Simulation summary

Crystal; Symmetry; Theory; Hole effective mass (harmonic mean over directions) [m_e]
HfLa2SrO6; R-3; DFT (LDA); 1.706